DFT results

At the HSE06 level, a neutral Se-on-Pb antisite in Cs2SrPb2Se4 (C2/m) (27-atom cell, from the pure elements) (remark: doubtful: it includes the strain energy of another functional's geometry) shows a formation energy E_f of 1.44 eV.
At the PBEsol level, neutral interstitial Se in orthorhombic Pb5S3SeTe (Imm2) (relative to the pure elements, supercell of 30 atoms) shows a formation energy E_f of 1.16 eV.
At the PBEsol level, a neutral Se vacancy (next to 3 W) in orthorhombic W3MoSe6Te2 (Imm2) (relative to the pure elements, supercell of 24 atoms) (remark: doubtful: it includes the strain energy of another functional's geometry) shows a formation energy E_f of 3.12 eV.
At the BLYP level, a neutral Pt vacancy (6-fold site) in hexagonal SrPt4B (P6/mmm) (relative to the pure elements, supercell of 36 atoms) (remark: doubtful: it includes the strain energy of another functional's geometry) shows a formation energy E_f of 0.15 eV.
At the r2SCAN level, a neutral Se vacancy (site 2 of 3) in Pb4Se3Te (C2/m) (32-atom cell, from the pure elements) shows a formation energy E_f of 2.56 eV.
According to r2SCAN, a neutral Te vacancy (site 2 of 2) in hexagonal SrPdTe (P-6m2) (relative to the pure elements, supercell of 36 atoms) has a formation energy E_f of 3.36 eV.
At the PBEsol level, neutral interstitial Si in tetragonal Sr2Rh2GeSi (P4mm) (relative to the pure elements, supercell of 24 atoms) shows a formation energy E_f of 0.21 eV.
According to vdW-DF, a neutral Ba vacancy (9-fold site) in triclinic Ba8IrO2 (P-1) (relative to the pure elements, supercell of 33 atoms) (remark: doubtful: it includes the strain energy of another functional's geometry) has a formation energy E_f of 2.34 eV.